Computed values

Within SG4, Mg3LaAl8 in P3m1 is found to have an elastic constant C33 of 126.4 GPa, an elastic constant C44 of 34.64 GPa and a Poisson's ratio (Hill) of 0.276. La2YSb2 in P4/mbm was studied in PET-OMat-S (machine-learned potential), where its E_f equals -1.04 eV/atom. Within SevenNet-0+D3(BJ) (machine-learned potential), the (10-10) surface of Cd6SSe5 in P31m (thickness t = 6.4 Å) is found to have a γ_surf of 0.44 J m⁻². The (0001) surface of Nb3C2 in R-3c (thickness t = 15.0 Å) was studied in DFT-HSE06, where its work function φ equals 4.80 eV.